rev-vdW-DF2 run on NbPdCu4 (F-43m), Va_Cu^{0}, cell size N_atoms = 24 finished: DOS within ~0.4 eV of E_F = 0.521 states/eV per atom
r2SCAN run on CuGa5 (I4/mcm), Co_Cu, sublattice concentration 1/4 finished: DOS within ~0.4 eV of E_F = 0.236 states/eV per atom